DFT results

DFT-r2SCAN run on a-In-Ga-O (cation ratio In:Ga = 1:5), Ga atom (bonded to 5 O; to 4 O without the defect; 2.41 Å from the defect) at interstitial H (charge +1; as a hydroxyl; nearest metals Ga at 2.4 Å, Ga at 2.6 Å, Ga at 2.7 Å, In at 2.8 Å and In at 2.9 Å) (remark: such values missed their lab check; a learned potential made the glass; the sign means little, as η is near 1) finished: ⁷¹Ga QCC (C_Q) = -17.3 MHz, asymmetry η_Q of the quadrupole coupling tensor = 0.90
LAK on r²SCAN geometries run on a-Ga-Zn-O (cation ratio Ga:Zn = 1:2), Ga atom (bonded to 4 O; 3.61 Å from the defect) at interstitial H (charge -1; as H on metal; nearest metals Zn at 1.7 Å, Zn at 1.8 Å, Zn at 1.9 Å, Zn at 2.6 Å and Zn at 3.3 Å) (remark: such values missed their lab check; a learned potential made the glass; usually not the lowest form at this charge) finished: ⁷¹Ga QCC (C_Q) = -3.9 MHz
r²SCAN with semicore states run on amorphous InGaZnO_x (In/Ga/Zn molar ratio 2/3/1), Ga atom (bonded to 4 O at 1.83 to 1.90 Å), quenched sample no. 5, free of defects (remark: such values missed their lab check; a learned potential made the glass) finished: ⁷¹Ga QCC (C_Q) = 12.2 MHz
LAK on r²SCAN geometries run on a-In-Ga-O (cation ratio In:Ga = 2:1), Ga atom (bonded to 4 O; to 5 O without the defect; 3.93 Å from the defect) at an O vacancy holding two H (charge +2; as one H on metal and a hydroxyl; the missing O was bonded to 2 In and 2 Ga; nearest metals Ga at 1.8 Å, Ga at 1.9 Å, In at 2.7 Å, In at 3.2 Å and Ga at 3.5 Å) (remark: such values missed their lab check; a learned potential made the glass; includes a lasting rearrangement of the glass) finished: ⁷¹Ga QCC (C_Q) = 23.9 MHz
HSE06 on r²SCAN geometries run on amorphous InGaZnO_x (In/Ga/Zn molar ratio 10/1/1), Ga atom (bonded to 5 O; 3.27 Å from the defect) at an O vacancy with one H 2.6 Å away (charge -1; as H on metal; the missing O was bonded to 3 In; the metals nearest to the vacant site are In at 1.9 Å, In at 2.2 Å, In at 2.3 Å, In at 2.9 Å and Zn at 3.2 Å) (remark: such values missed their lab check; a learned potential made the glass; it may ionize in a larger cell; metals trap two of the electrons, and in HSE06 such forms are almost never as stable as charge +1) finished: ⁷¹Ga QCC (C_Q) = -22.0 MHz
r²SCAN with semicore states run on amorphous InGaZnO_x (In/Ga/Zn molar ratio 1/4/1), Ga atom (bonded to 5 O at 1.84 to 2.12 Å), quenched sample no. 6, free of defects (remark: such values missed their lab check; a learned potential made the glass; the sign means little, as η is near 1) finished: ⁷¹Ga QCC (C_Q) = -17.4 MHz
DFT-r2SCAN run on non-crystalline InGaZnO4 formed by cooling at 3 kelvin per picosecond, Ga atom (bonded to 4 O; 3.95 Å from the defect) at an O vacancy (charge +2; the missing O was bonded to 1 Ga and 2 Zn; nearest metals Zn at 2.2 Å, Ga at 2.7 Å, Zn at 2.8 Å, Zn at 3.0 Å and Ga at 3.5 Å) (remark: such values missed their lab check; a learned potential made the glass; includes a lasting rearrangement of the glass) finished: ⁷¹Ga QCC (C_Q) = 14.6 MHz, asymmetry η_Q of the quadrupole coupling tensor = 0.05
DFT-r2SCAN run on a-Ga-Zn-O (cation ratio Ga:Zn = 2:1), Ga atom (bonded to 4 O; 2.94 Å from the defect) at an O vacancy holding one H (charge -1; as H on metal; the missing O was bonded to 2 Ga and 1 Zn; nearest metals Ga at 1.4 Å, Zn at 1.8 Å, Ga at 2.2 Å, Ga at 3.1 Å and Ga at 3.2 Å) (remark: such values missed their lab check; a learned potential made the glass; metals trap two of the electrons) finished: ⁷¹Ga QCC (C_Q) = -9.2 MHz, asymmetry η_Q of the quadrupole coupling tensor = 0.43
DFT-r2SCAN run on amorphous InGaZnO_x (In/Ga/Zn molar ratio 3/2/1), Ga atom (bonded to 4 O; 3.48 Å from the defect) at an O vacancy (charge 0; the missing O was bonded to 1 In, 1 Ga and 1 Zn; nearest metals Zn at 1.5 Å, Ga at 1.7 Å, In at 2.5 Å, In at 3.1 Å and Ga at 3.4 Å) (remark: such values missed their lab check; a learned potential made the glass; the sign means little, as η is near 1) finished: ⁷¹Ga QCC (C_Q) = -22.8 MHz, asymmetry η_Q of the quadrupole coupling tensor = 0.98
LAK on r²SCAN geometries run on a-In-Ga-O (cation ratio In:Ga = 1:2), Ga atom (bonded to 4 O; 2.86 Å from the defect) at an O vacancy (charge +2; the missing O was bonded to 3 In and 1 Ga; nearest metals Ga at 2.3 Å, In at 2.3 Å, In at 2.4 Å, In at 2.7 Å and Ga at 2.9 Å) (remark: such values missed their lab check; a learned potential made the glass) finished: ⁷¹Ga QCC (C_Q) = 21.5 MHz
HSE06 on r²SCAN geometries run on amorphous Ga-Zn oxide (Ga:Zn = 1:1), Ga atom (bonded to 4 O; 3.78 Å from the defect) at interstitial H (charge +1; as a hydroxyl; nearest metals Ga at 2.4 Å, Ga at 2.4 Å, Zn at 2.5 Å, Zn at 2.6 Å and Zn at 2.9 Å) (remark: such values missed their lab check; a learned potential made the glass) finished: ⁷¹Ga QCC (C_Q) = 12.3 MHz
LAK on r²SCAN geometries run on amorphous InGaZnO_x (In/Ga/Zn molar ratio 1/2/1), Ga atom (bonded to 4 O; 3.10 Å from the defect) at an O vacancy (charge +2; the missing O was bonded to 2 Ga and 1 Zn; nearest metals Ga at 2.5 Å, Zn at 2.7 Å, Ga at 2.7 Å, Ga at 2.9 Å and Ga at 3.1 Å) (remark: such values missed their lab check; a learned potential made the glass) finished: ⁷¹Ga QCC (C_Q) = 10.2 MHz
HSE06 on r²SCAN geometries run on amorphous InGaZnO_x (In/Ga/Zn molar ratio 1/3/2), Ga atom (bonded to 4 O; 2.53 Å from the defect) at an O vacancy (charge +2; the missing O was bonded to 1 In and 2 Ga; nearest metals Ga at 2.4 Å, In at 2.5 Å, Ga at 2.5 Å, Zn at 2.9 Å and Zn at 3.3 Å) (remark: such values missed their lab check; a learned potential made the glass) finished: ⁷¹Ga QCC (C_Q) = -31.1 MHz
HSE06 on r²SCAN geometries run on a-Ga2O3, Ga atom (bonded to 5 O; 3.50 Å from the defect) at an O vacancy with one H 3.0 Å away (charge -1; as H on metal; the missing O was bonded to 3 Ga; the metals nearest to the vacant site are Ga at 1.0 Å, Ga at 1.8 Å, Ga at 2.5 Å, Ga at 3.0 Å and Ga at 3.2 Å) (remark: such values missed their lab check; a learned potential made the glass; metals trap two of the electrons; includes a lasting rearrangement of the glass) finished: ⁷¹Ga QCC (C_Q) = -21.9 MHz
HSE06 on r²SCAN geometries run on a-In-Ga-O (cation ratio In:Ga = 1:1), Ga atom (bonded to 5 O; to 4 O without the defect; 2.42 Å from the defect) at interstitial H (charge -1; as a hydroxyl; nearest metals Ga at 2.4 Å, In at 2.5 Å, In at 2.6 Å, Ga at 3.1 Å and In at 3.2 Å) (remark: such values missed their lab check; a learned potential made the glass; metals trap two of the electrons, and in HSE06 such forms are almost never as stable as charge +1; includes a lasting rearrangement of the glass) finished: ⁷¹Ga QCC (C_Q) = -14.4 MHz
LAK on r²SCAN geometries run on a-Ga-Zn-O (cation ratio Ga:Zn = 5:1), Ga atom (neighbours O at 1.78, 1.83, 1.87 and 1.91 Å; nearest metal Ga at 3.12 Å; 2.39 Å from the defect) at interstitial H (charge +1; as a hydroxyl; nearest metals Ga at 2.4 Å, Ga at 2.5 Å, Ga at 2.5 Å, Zn at 3.0 Å and Ga at 3.1 Å) (remark: such values missed their lab check; a learned potential made the glass) finished: ⁷¹Ga QCC (C_Q) = 22.0 MHz, asymmetry η_Q of the quadrupole coupling tensor = 0.48